Calculated properties

With RPBE, we obtain for a single W adatom on the Rh(100) surface (remark: the same calculation in r2SCAN+rVV10 missed its lab check on barriers; the adatom is metastable, as it's lower once it enters or rearranges the surface) a ΔE_hop, easy direction of 1.525 eV and an exchange-mechanism migration barrier of the adatom at the surface of 0.659 eV.

With r2SCAN on r2SCAN+rVV10 geometries, we obtain for reacted TaCl5 (split into Cl3Ta (on Co and Si), Cl (on Si) and Cl (on Co and Si)) on clean Si-Co-Si trilayer-terminated CoSi2(111) (surface coverage 0.91 nm⁻²) (remark: other products may be lower) a work function after adsorption of 5.39 eV.

Calculations on ZrO2 (polar orthorhombic Pca2₁) doped with Al on 6.25% of the cation sublattice and charge-balanced by vacancies on 1.56% of O sites ((111) epitaxial film, 0% biaxial strain, alloy modeled by one Zr30Al2O63 SQS) with LDA (remark: not checked against measurements) yield an average low-frequency dielectric constant at constant strain of 29.6, an ε_zz^S (static, z along the film normal) of 32.5, a direction-averaged optical permittivity of 5.37, a static k value along the long a-axis at fixed strain of 21.3, a static dielectric constant along b at fixed strain of 27.7 and a clamped static relative permittivity along the polar axis c of 39.7.

With PBE0-D3(BJ)//ωB97X-D3(BJ), we obtain for gaseous Ta(NMe2)2⁻ (triplet, anion of: bis(dimethylamido)tantalum) (remark: the singlet is spin-contaminated, so the true gap is probably about twice this) a singlet–triplet electronic energy gap (E_S − E_T) of 0.22 eV.

With B2GP-PLYP-D3(BJ)//ωB97X-D3(BJ), we obtain for W(CO)4 → W(CO)3 + CO (gas phase) (remark: not checked against measurements) a BDE(0 K) of 1.98 eV.

With HSE06-D3(BJ)//r2SCAN+rVV10, we obtain for the reaction [C6H4N3]* + Mo(CO)6 → [C6H4N3]Mo(CO)5* + CO at a full inhibitor layer of benzotriazole (bound by benzotriazole + OH* → C6H4N3* + H2O; 2.1 per nm²), less one molecule per cell, on amorphous SiO2 with 4.1 OH per nm² (1.45 nm² cell) (remark: not checked against measurements; from a constrained structure, not a true saddle; one patch of a glass that a learned potential made; the reference layer relaxed to a lower form; the slab has a lower form) an energy of the transition state with respect to the separated reactants of 0.86 eV and a reaction barrier from the adsorbed state of 1.52 eV.

Calculations on the gas-phase reaction CF2CCHCCF → CFCCHCCF + F with RPBE//PBE0-D3(BJ) (remark: not checked against measurements) yield a molar reaction enthalpy at 298 K of 442.5 kJ/mol.

With scalar-relativistic ωB97M-V, we obtain for a neutral Nb atom interacting with a neutral Ir atom in vacuum (lowest electronic state obtained, classical binary collision, repulsive part of the potential only, energy in the centre-of-mass frame) (remark: not checked against measurements) a momentum transfer cross-section σ_mt at a collision energy of 100 eV of 4.78 Å², a momentum transfer cross-section σ_mt at a collision energy of 300 eV of 3.27 Å², a momentum transfer cross-section σ_mt at a collision energy of 1000 eV of 1.95 Å² and a momentum transfer cross-section σ_mt at a collision energy of 3000 eV of 1.09 Å².

Calculations on monoclinic ZrO2, space group P21/c (film constrained in plane to the (001) net of the polar phase, biaxially strained by -3%, in its own energetically favored orientation) with HSE06 on r2SCAN+rVV10 geometries (remark: not checked against measurements) yield an energy relative to the polar o-phase (Pca2_1) film of -49.7 meV per formula unit.

Calculations on the process BCl2(PH3)(g) + e⁻ → BCl(PH3)(g) + Cl⁺(g) + 2e⁻ with ωB97M-V//ωB97X-D3(BJ) (remark: not checked against measurements; a ground state's spin is unsure; a ligand is only loosely held, with no true bond) yield a reaction threshold energy from thermochemistry at 0 K of 17.19 eV.

With r2SCAN ΔSCF on r2SCAN+rVV10 geometries, we obtain for an O atom (in ClMoO2; bonded to Mo, and to Hf of the surface) of the adsorbed product of the step O-H* + MoO2Cl2 → O-MoO2Cl* + HCl on amorphous HfO2 with 6.7 OH groups/nm² (surface coverage 0.84 nm⁻²) (remark: its lab check passed, but had no case like this; one small patch, and a learned potential made the glass; the product may have lower forms) an O 1s core ionization energy (relative to the vacuum level of the surface with no adsorbate, calibrated using one experimental peak) of 535.01 eV, a XPS chemical shift of O 1s from the substrate component of 0.66 eV, a ΔBE_initial(O 1s) vs. substrate peak of 0.74 eV and a relaxation contribution to the O 1s chemical shift with respect to the substrate peak of -0.08 eV.

Calculations on Cl adatom on clean W(110) (coverage of 0.88 nm⁻²) with vdW-DF2 (remark: the same calculation in r2SCAN+rVV10 missed its lab check) yield an adsorption energy, negative when adsorption is favourable of -3.65 eV and a binding energy relative to ½ Cl2 (negative = more stable than ½ Cl2) of -2.52 eV.

Calculations on an In atom (bonded to 5 O; to 6 O without the defect; 2.21 Å from the defect) at an O vacancy (charge 0; the missing O was bonded to 2 In and 1 Ga; nearest metals In at 1.4 Å, Ga at 1.7 Å, In at 2.2 Å, Ga at 3.7 Å and Ga at 3.7 Å) in amorphous InGaZnO4 with r²SCAN (remark: such values missed their lab check, which had only other elements; a learned potential made the glass) yield a quadrupole coupling constant C_Q of ¹¹⁵In of -301 MHz and an EFG asymmetry parameter η of 0.54.

With r2SCAN+rVV10//rev-vdW-DF2, we obtain for the surface reaction Ni(CH3N(CH3)CH2CHN(CH3)CH3)Cl2(ads) → NiCl2(ads) + CH3N(CH3)CH2CHN(CH3)CH3(ads) on NiAl(110) with mixed Al/Ni termination (remark: this method puts whole depositions too far uphill) a Δ_rE for separately adsorbed species of -0.15 eV.

Calculations on N2H4 adsorbed on TiN(111) terminated by a complete O layer on the sites of the next N layer (molecularly adsorbed at 1.08 per nm²) with vdW-DF2 (remark: the slab relaxes otherwise than in r2SCAN+rVV10; an idealized termination) yield a length of the shortest adsorbate-to-surface N-Ti bond of 2.18 angstrom.

Calculations on an O atom (bonded to 3 Ga and 1 Zn at 1.88 to 2.11 Å) in a-In–Ga–Zn–O with cation ratio In:Ga:Zn = 1:4:1 (sample 1, generated by quenching, no defect introduced) with HSE06 on r2SCAN geometries (remark: such values missed their lab check; a learned potential made the glass) yield a ¹⁷O quadrupolar coupling constant C_Q of -2.02 MHz.